DFT results

Compound; Space group; Method; DOS within ~0.2 eV of E_F [states/eV per atom]; Near-E_F spin polarization [%]; Largest atomic spin magnetic moment [Bohr magnetons]
cubic ReFeRhGe; F-43m, #216; HSE; 0.433; 49.69; 2.504